Simulation summary

According to PBEsol+DMFT at 600 K, MnVO3 in Cmcm has a magnetic-ion contribution to the states at the poorer edge of that gap of 82 %.

At the PBEsol+DMFT at 600 K level, Fe7O11 in C2/c (double counting: following, bands: pbesol, kelvin: 600) shows a magnetic-ion contribution to the states at the poorer edge of that gap of 10 %.

At the r2SCAN+DMFT at 600 K level, Ca3V2O7 in Cmc21 (double counting: following, bands: r2scan, kelvin: 600) shows a magnetic-ion contribution to the states at the poorer edge of that gap of 0.00 %.

According to PBEsol+DMFT at 600 K, NiRuCl6 in R-3 (double counting: following, kelvin: 600) has a magnetic-ion contribution to the states at the poorer edge of that gap of 0.00 %.

At the PBEsol+DMFT at 600 K level, Ba3MoO5 in I4/mcm (double counting: following, bands: pbesol, kelvin: 600) shows a magnetic-ion contribution to the states at the poorer edge of that gap of 66 %.

At the r2SCAN+DMFT at 600 K level, Ca4AgO5 in C2/m (double counting: following, bands: r2scan, kelvin: 600) shows a magnetic-ion contribution to the states at the poorer edge of that gap of 31 %.

At the PBEsol+DMFT at 600 K level, AlV2F9 in P-3m1 shows a magnetic-ion contribution to the states at the poorer edge of that gap of 91 %.

At the PBEsol+DMFT at 600 K level, CoRh2O4 (cobalt rhodium oxide) in Fd-3m shows a magnetic-ion contribution to the states at the poorer edge of that gap of 3 %.

According to PBEsol+DMFT at 600 K, MgNiO(BO3) in Pnma has a magnetic-ion contribution to the states at the poorer edge of that gap of 0.00 %.

At the r2SCAN+DMFT at 600 K level, In2Cr2O7 in C2/m (double counting: following, bands: r2scan, kelvin: 600) shows a magnetic-ion contribution to the states at the poorer edge of that gap of 72 %.

According to PBEsol+DMFT at 600 K, ZnNiRhO4 in Imma (double counting: following, bands: pbesol, kelvin: 600) has a magnetic-ion contribution to the states at the poorer edge of that gap of 66 %.

At the PBEsol+DMFT at 600 K level, Li4MoO4 in Cmcm (double counting: following, bands: pbesol, kelvin: 600) shows a magnetic-ion contribution to the states at the poorer edge of that gap of 70 %.

According to PBEsol+DMFT at 600 K, FeSiP3O11 in R-3c has a magnetic-ion contribution to the states at the poorer edge of that gap of 47 %.

At the PBEsol+DMFT at 600 K level, RbFe(CO3)2 in R-3 shows a magnetic-ion contribution to the states at the poorer edge of that gap of 40 %.

At the PBEsol+DMFT at 600 K level, BeNiScO4 in Pnma (double counting: following, bands: pbesol, kelvin: 600) shows a magnetic-ion contribution to the states at the poorer edge of that gap of 0.00 %.

At the PBEsol+DMFT at 600 K level, CsNiO2 in Cmce (double counting: following, bands: pbesol, kelvin: 600) shows a magnetic-ion contribution to the states at the poorer edge of that gap of 63 %.